[TASK] complex of one oxygen vacancy and 2 hydrogen atoms near the a-SiO2/a-InGaZnO4 interface, 6.4 Å from interface 1 on the amorphous InGaZnO4 side (remark: one site in one model; one charge is only metastable; the passivant doesn't stay bonded at the defect; includes a wider rearrangement of the stack; an unsure charge correction; its depth differs with its charge; the same calculation in HSE06 missed its lab check): trap energy ET − EV for the +4/+3 transition, with respect to the a-InGaZnO4 valence band = 3.53 eV